First-principles data

* amorphous Ta$_{2}$O$_{5}$ with 4.7 OH/nm², reaction O-H* + Mo(PhEt)2 → O-Mo(PhEt)(PhEt·H)* (Mo(PhEt)2 = bis(ethylbenzene)molybdenum), A = 1.27 nm², P = 10 Pa: transition-state theory on r²SCAN+rVV10 (remark: this method missed its lab check on sticking probabilities; a lower path may exist; crowded by its periodic images; one patch of a glass that a learned potential made; the path runs on past a lower product; the product can fall back, so it assumes a further step that takes 1 s; the slab has a lower form) log10 of the net rate per site in s⁻¹, ignoring competing reactions (150 °C) -7.3, log10 of the net rate per site in s⁻¹, ignoring competing reactions (250 °C) -8.1, log10 of the net rate per site in s⁻¹, ignoring competing reactions (350 °C) -9.2, log10 of the net rate per site in s⁻¹, ignoring competing reactions (450 °C) -10.0